DFT results

EuRu4Sb12 [Im-3] by r2SCANh → total magnetic moment per atom 0.41 μ_B/atom [experiment: saturation moment per atom 0.365 μB (filled skutterudite, polycrystal, 2.1 K, saturated above 1 T)]
MnSiO3 clinopyroxene by GGA-PBEsol (remark: in its own antiferromagnetic order) → total magnetic moment per atom 0.00 μ_B/atom
CaTi2O4-type MgCr2O4 by r²SCAN (remark: in its own antiferromagnetic order) → total magnetic moment per atom 0.00 μ_B/atom
layered perovskite Sr2RuO4 [I4/mmm] by revPBE+D3 → total magnetic moment per atom 0.00 μ_B/atom
B2 LuPd by RPBE → total magnetic moment per atom 0.00 μ_B/atom
chalcopyrite AgFeSe2 [I-42d] by r²SCAN (remark: in its own antiferromagnetic order) → total magnetic moment per atom 0.00 μ_B/atom
GdScS3 [Pnma] by optB86b-vdW (remark: in its own antiferromagnetic order) → total magnetic moment per atom 0.00 μ_B/atom
Ba2BiFeS5 [Pnma] by r2SCAN+rVV10 (remark: in its own antiferromagnetic order) → total magnetic moment per atom 0.00 μ_B/atom
chalcocyanite (CuSO4) by GGA-PBE (remark: in its own antiferromagnetic order) → total magnetic moment per atom 0.00 μ_B/atom
EuO [Fm-3m] by GGA-PBEsol → total magnetic moment per atom 3.45 μ_B/atom [experiment: saturation moment per atom 3.4 μB (ground state)]
La4Cu6MnS10 [P-1] by HSEsol (remark: in its own antiferromagnetic order) → total magnetic moment per atom 0.00 μ_B/atom
CaMn2O4 [Pbcm] by r2SCAN+D4 (remark: in its own antiferromagnetic order) → total magnetic moment per atom 0.00 μ_B/atom